First-principles data

GeAsSe [Pnna]
functional: r2SCAN+rVV10
Ge RMS displacement per axis at 298 K: 0.109 Å
As RMS displacement per axis at 298 K: 0.111 Å
Se RMS displacement per axis at 298 K: 0.131 Å

C₄CoHgN₄S₄ [I-4, no. 82]
functional: r²SCAN
Hg RMS displacement per axis at 298 K: 0.198 Å
Co RMS displacement per axis at 298 K: 0.182 Å
C RMS displacement per axis at 298 K: 0.183 Å
N RMS displacement per axis at 298 K: 0.204 Å
S RMS displacement per axis at 298 K: 0.201 Å

AsLaRh [I4₁md, no. 109]
functional: r²SCAN
La RMS displacement per axis at 298 K: 0.095 Å
Rh RMS displacement per axis at 298 K: 0.098 Å
As RMS displacement per axis at 298 K: 0.091 Å

Cs4USe5 [I4]
functional: r2SCAN+rVV10
Cs RMS displacement per axis at 298 K: 0.172 Å
U RMS displacement per axis at 298 K: 0.141 Å
Se RMS displacement per axis at 298 K: 0.162 Å

CaMo3(BO3)4 [C2]
functional: r2SCAN+U
Ca RMS displacement per axis at 298 K: 0.092 Å
Mo RMS displacement per axis at 298 K: 0.060 Å
B RMS displacement per axis at 298 K: 0.073 Å
O RMS displacement per axis at 298 K: 0.088 Å

LiHgPS4 [I-4]
functional: r²SCAN
Li RMS displacement per axis at 298 K: 0.166 Å
Hg RMS displacement per axis at 298 K: 0.173 Å
P RMS displacement per axis at 298 K: 0.113 Å
S RMS displacement per axis at 298 K: 0.144 Å

Mn₂RhSe₄ [Cm, no. 8]
functional: r²SCAN
Mn RMS displacement per axis at 298 K: 0.108 Å
Rh RMS displacement per axis at 298 K: 0.083 Å
Se RMS displacement per axis at 298 K: 0.096 Å

TeOF2 [P21]
functional: r2SCAN+rVV10
Te RMS displacement per axis at 298 K: 0.109 Å
O RMS displacement per axis at 298 K: 0.129 Å
F RMS displacement per axis at 298 K: 0.157 Å

Ag2ScAlSe4 [Pmn21]
functional: r2SCAN+rVV10
Ag RMS displacement per axis at 298 K: 0.210 Å
Sc RMS displacement per axis at 298 K: 0.143 Å
Al RMS displacement per axis at 298 K: 0.134 Å
Se RMS displacement per axis at 298 K: 0.150 Å

alpha-quartz-type AsGaO₄ [P3₁21, no. 152]
functional: r²SCAN
Ga RMS displacement per axis at 298 K: 0.090 Å
As RMS displacement per axis at 298 K: 0.085 Å
O RMS displacement per axis at 298 K: 0.114 Å

Li₇NbO₆ [R3, no. 146]
functional: r²SCAN
Li RMS displacement per axis at 298 K: 0.107 Å
Nb RMS displacement per axis at 298 K: 0.062 Å
O RMS displacement per axis at 298 K: 0.080 Å

BaIrO₆Ti [P312, no. 149]
functional: r²SCAN
Ba RMS displacement per axis at 298 K: 0.102 Å
Ti RMS displacement per axis at 298 K: 0.095 Å
Ir RMS displacement per axis at 298 K: 0.077 Å
O RMS displacement per axis at 298 K: 0.101 Å

Ag₂BaS₂Se₂Si [C2, no. 5]
functional: r2SCAN+rVV10
Ag RMS displacement per axis at 298 K: 0.177 Å
Ba RMS displacement per axis at 298 K: 0.115 Å
Si RMS displacement per axis at 298 K: 0.099 Å
Se RMS displacement per axis at 298 K: 0.112 Å
S RMS displacement per axis at 298 K: 0.114 Å

ordered Hg₀.₅Zn₀.₅Se₂C₂N₂ [I-4, no. 82]
functional: r²SCAN
Hg RMS displacement per axis at 298 K: 0.189 Å
Zn RMS displacement per axis at 298 K: 0.182 Å
C RMS displacement per axis at 298 K: 0.183 Å
N RMS displacement per axis at 298 K: 0.209 Å
Se RMS displacement per axis at 298 K: 0.192 Å

AlInS₂Se [Cmc2₁, no. 36]
functional: r2SCAN+rVV10
In RMS displacement per axis at 298 K: 0.108 Å
Al RMS displacement per axis at 298 K: 0.104 Å
Se RMS displacement per axis at 298 K: 0.102 Å
S RMS displacement per axis at 298 K: 0.105 Å

ordered ZnSnAs₁.₅P₀.₅ [C2, no. 5]
functional: r2SCAN+rVV10
Zn RMS displacement per axis at 298 K: 0.108 Å
Sn RMS displacement per axis at 298 K: 0.094 Å
As RMS displacement per axis at 298 K: 0.093 Å
P RMS displacement per axis at 298 K: 0.092 Å

MnO₈P₂ [C2/c, no. 15]
functional: r2SCAN+U
Mn RMS displacement per axis at 298 K: 0.067 Å
P RMS displacement per axis at 298 K: 0.067 Å
O RMS displacement per axis at 298 K: 0.093 Å

Bi₂GeNiO₆ [R3, no. 146]
functional: r2SCAN+U
Bi RMS displacement per axis at 298 K: 0.079 Å
Ni RMS displacement per axis at 298 K: 0.071 Å
Ge RMS displacement per axis at 298 K: 0.064 Å
O RMS displacement per axis at 298 K: 0.084 Å

CdPSb [C2, no. 5]
functional: r2SCAN+rVV10
Cd RMS displacement per axis at 298 K: 0.133 Å
Sb RMS displacement per axis at 298 K: 0.102 Å
P RMS displacement per axis at 298 K: 0.101 Å

LiO₇P₂V [P2₁, no. 4]
functional: r2SCAN+U
Li RMS displacement per axis at 298 K: 0.119 Å
V RMS displacement per axis at 298 K: 0.067 Å
P RMS displacement per axis at 298 K: 0.069 Å
O RMS displacement per axis at 298 K: 0.092 Å

Cl₈O₂Se₂Sn [C2/c, no. 15]
functional: r2SCAN+rVV10
Sn RMS displacement per axis at 298 K: 0.149 Å
O RMS displacement per axis at 298 K: 0.179 Å
Se RMS displacement per axis at 298 K: 0.158 Å
Cl RMS displacement per axis at 298 K: 0.198 Å

Cu₂S₃SiTeZn [Cm, no. 8]
functional: r²SCAN
Cu RMS displacement per axis at 298 K: 0.122 Å
Zn RMS displacement per axis at 298 K: 0.110 Å
Si RMS displacement per axis at 298 K: 0.084 Å
Te RMS displacement per axis at 298 K: 0.090 Å
S RMS displacement per axis at 298 K: 0.091 Å

C₂LuO₆Tl [C2/c, no. 15]
functional: r²SCAN
Tl RMS displacement per axis at 298 K: 0.152 Å
Lu RMS displacement per axis at 298 K: 0.088 Å
C RMS displacement per axis at 298 K: 0.102 Å
O RMS displacement per axis at 298 K: 0.136 Å

FO₂V [Pnma, no. 62]
functional: r2SCAN+rVV10
V RMS displacement per axis at 298 K: 0.084 Å
O RMS displacement per axis at 298 K: 0.104 Å
F RMS displacement per axis at 298 K: 0.121 Å

Ga2Te2S [Cc]
functional: r2SCAN+rVV10
Ga RMS displacement per axis at 298 K: 0.114 Å
Te RMS displacement per axis at 298 K: 0.108 Å
S RMS displacement per axis at 298 K: 0.135 Å

Ag2TeS3 [Cc]
functional: r²SCAN
Ag RMS displacement per axis at 298 K: 0.195 Å
Te RMS displacement per axis at 298 K: 0.126 Å
S RMS displacement per axis at 298 K: 0.140 Å

OZn [P6₃mc, no. 186]
functional: r²SCAN
O RMS displacement per axis at 298 K: 0.085 Å

Nd₂(C₃H₂O₆)₃·6H₂O [R32, no. 155]
functional: r2SCAN+rVV10
Nd RMS displacement per axis at 298 K: 0.090 Å
H RMS displacement per axis at 298 K: 0.186 Å
C RMS displacement per axis at 298 K: 0.107 Å
O RMS displacement per axis at 298 K: 0.150 Å

AsCdPSn [I2₁2₁2₁, no. 24]
functional: r2SCAN+rVV10
Cd RMS displacement per axis at 298 K: 0.127 Å
Sn RMS displacement per axis at 298 K: 0.101 Å
As RMS displacement per axis at 298 K: 0.105 Å
P RMS displacement per axis at 298 K: 0.104 Å

MgHgS2 [Pna21]
functional: r²SCAN
Mg RMS displacement per axis at 298 K: 0.123 Å
Hg RMS displacement per axis at 298 K: 0.163 Å
S RMS displacement per axis at 298 K: 0.120 Å

Al₅As₃S₃ [Pmm2, no. 25]
functional: r²SCAN
Al RMS displacement per axis at 298 K: 0.095 Å
As RMS displacement per axis at 298 K: 0.088 Å
S RMS displacement per axis at 298 K: 0.104 Å

YScSi2O7 [C2]
functional: r²SCAN
Y RMS displacement per axis at 298 K: 0.070 Å
Sc RMS displacement per axis at 298 K: 0.064 Å
Si RMS displacement per axis at 298 K: 0.061 Å
O RMS displacement per axis at 298 K: 0.084 Å